Computed values

tetragonal Sc-Ni-Rh compound Sc$_3$Ni$_2$Rh (P4/mmm) by DFT-r2SCAN → Sc 3d orbital occupancy per atom 1.9, occupied Sc 3d band centre relative to E$_F$ -2.36 eV, Ni 3d orbital occupancy per atom 8.9, occupied Ni 3d band centre relative to E$_F$ -2.10 eV, Rh 4d orbital occupancy per atom 8.4, occupied Rh 4d band centre relative to E$_F$ -2.92 eV
tetragonal Y-Sc-Pt compound YSc$_4$Pt$_5$ (P4/mmm) by DFT-r2SCAN → calculated fundamental gap including spin–orbit effects 0.00 eV
orthorhombic Ca-Ag-Sn compound Ca$_4$Ag$_3$Sn (Pmm2) by DFT-r2SCAN → mean atoms-in-molecules (AIM) charge on Ca 1.35 e, mean atoms-in-molecules (AIM) charge on Ag -1.30 e, mean atoms-in-molecules (AIM) charge on Sn -1.51 e
hexagonal Co$_2$SbTe$_2$ (P6$_3$/mmc) by r2SCAN+rVV10 → calculated fundamental gap including spin–orbit effects 0.00 eV
rhombohedral Sr$_2$Pd$_6$BAs (R-3m) by DFT-r2SCAN → ε$_1$ at 633 nm 0.51, imaginary part of the dielectric function at 633 nm 17
monoclinic La-Pt-Ga compound La$_4$Pt$_2$Ga$_5$ (P2/m) by DFT-r2SCAN → formation energy -0.79 eV per atom
monoclinic Fr$_2$MnVS$_4$ (francium manganese vanadium sulfide) (C2/c) by r2SCAN+rVV10 shifted to the HSE06 gap → RI (long-wavelength limit) 2.14, electronic contribution to the dielectric constant 4.59, refractive index at a wavelength of 589 nm 2.46, Δn (long-wavelength limit) 0.350, birefringence value (Δn) at λ = 589 nm 0.935, photon energy hν at the 1 per micron onset of direct absorption 2.26 eV
tetragonal Y$_3$Bi$_2$As (yttrium bismuth arsenide) (I4/mmm) by DFT-HSE06 → calculated band gap E$_g$ 0.00 eV